| formula | system | functional | remark | result |
|---|---|---|---|---|
| zinc selenide | zinc-site tin (Sn_{Zn}), charge state +2 | r2SCAN meta-GGA | such values missed their lab check, which had only other elements | initial-state Se 3d binding-energy shift from the perfect crystal (mean over 4 atoms 2.6 Å from the defect's centre) 1.43 eV; initial-state Zn 2p binding-energy shift from the perfect crystal (mean over 11 atoms 4.1 Å from the defect's centre) 0.76 eV |
| 2H-tungsten diselenide | nitrogen–tantalum complex (N_{Se}–Ta_{W}), 2H structure, lattice parameters fixed at measured values, net charge 0 | r2SCAN meta-GGA | such values missed their lab check, which had only other elements | initial-state Se 3d binding-energy shift from the perfect crystal (mean over 2 atoms 4.2 Å from the defect's centre) -0.06 eV; initial-state W 4f binding-energy shift from the perfect crystal (one atom 4.2 Å from the defect's centre) -0.05 eV |